Q: What does r2SCAN+rVV10 give for PbS(100)/CsF(100)?
A: The work of separation (WoS) is 0.400 J/m², the shortest film–substrate distance is 3.02 Å and the interface dipole is 1.60 eV.

Q: What does r2SCAN+rVV10 give for R-3m CdCl2(0001) on R-3m Sb2Te2Se(0001)?
A: The work of separation (WoS) is 0.195 J/m², the shortest film–substrate distance is 3.61 Å and the interface dipole is -0.0125 eV.

Q: What does r2SCAN+rVV10 give for Ta2C(0001) (anti-CdI2 type) covered by Tl(0001)?
A: The interfacial cleavage energy is 2.21 J/m², the effective work of adhesion min(W_sep, 2γ_metal) is 0.938 J/m², the equilibrium wetting angle θ_eq is 0 deg and the interfacial distance is 2.52 Å.

Task: estimate the r2SCAN+rVV10 result for SnF4(001)/LiF(100).
Answer: work of separation (WoS) 0.213 J/m², shortest film–substrate distance 2.19 Å and interface dipole -0.184 eV

Q: What does r2SCAN+rVV10 give for Pd(001) on LiF(001) (rock salt structure) (remark: this method failed a lab check: a work of adhesion's change between two substrates)?
A: The interfacial cleavage energy is 0.490 J/m², the effective work of adhesion min(W_sep, 2γ_metal) is 0.494 J/m² and the equilibrium wetting angle θ_eq is 140 deg.

Task: estimate the r2SCAN+rVV10 result for KI(100)/NaMgAs(001).
Answer: work of separation (WoS) 0.204 J/m², shortest film–substrate distance 3.21 Å and interface dipole 0.196 eV

Task: estimate the r2SCAN+rVV10 result for N-terminated Ta2N(0001) (ε-Fe2N type) covered by Os(0001).
Answer: interfacial cleavage energy 2.95 J/m², effective work of adhesion min(W_sep, 2γ_metal) 2.95 J/m², equilibrium wetting angle θ_eq 101 deg and interfacial distance 1.35 Å

Q: What does r2SCAN+rVV10 give for SiO2(001) [P4_12_12]/ferroelectric orthorhombic ZrO2(100)?
A: The work of separation (WoS) is 3.12 J/m², the shortest film–substrate distance is 1.64 Å and the interface dipole is 1.41 eV.

Q: What does r2SCAN+rVV10 give for Im-3m Mo(100) on I-4 Ni3P(100), fit 2?
A: The work of separation (WoS) is 5.01 J/m², the shortest film–substrate distance is 2.39 Å and the CPD is -0.703 eV.

Q: What does r2SCAN+rVV10 give for Im-3m Fe(100) on Fdd2 Sr3P4(110) (remark: this method failed a lab check: work of separation)?
A: The work of separation (WoS) is 2.19 J/m².

Task: estimate the r2SCAN+rVV10 result for CdCl2(0001)/SnS2(0001).
Answer: work of separation (WoS) 0.240 J/m², shortest film–substrate distance 3.72 Å and interface dipole -0.0726 eV

Task: estimate the r2SCAN+rVV10 result for NaCl(110)/La2Zr2O7(110).
Answer: work of separation (WoS) 0.544 J/m², shortest film–substrate distance 2.28 Å and interface dipole 0.343 eV